Simulation summary

intermetallic TiPt2Cu in #139
functional: HSE06 hybrid DFT
elastic Debye temperature: 355.6 K

intermetallic VMn2 in #139
functional: HISS
elastic Debye temperature: 698.0 K

ZrZn5 in Cmmm
functional: DFT (PBEsol)
elastic Debye temperature: 357.6 K

WTa2Mo3 in Cmm2
functional: HSE06 hybrid DFT
elastic Debye temperature: 352.1 K

magnesium zinc oxide Mg2Zn3O5 in #44
functional: HSE06 hybrid DFT
elastic Debye temperature: 475.0 K

HfTiGe4 in Amm2
functional: DFT (PBEsol)
elastic Debye temperature: 387.8 K

K3F2Cl in #164
functional: DFT (PBEsol)
elastic Debye temperature: 289.9 K

SnPtS2Te2 in #10
functional: rVV10
remark: doubtful: it relaxed to a cell whose proportions differ from the given one's by over 8%
elastic Debye temperature: 192.3 K